Computed values

1. BeZnSiO₄ in R-3, no. 148: r2SCAN meta-GGA net moment 0.0 μB per atom
2. Ti₃HfN₄ in Pm-3m, no. 221: r2SCAN meta-GGA net moment 0.0 μB per atom